At the PET-OMat-S (machine-learned potential) level, P substituting for S (site 1 of 4) in SnMoS2Se2 [P1] (1 in 12) (remark: doubtful: it includes the strain energy of another functional's geometry) shows a ΔE_sub of 0.44 eV.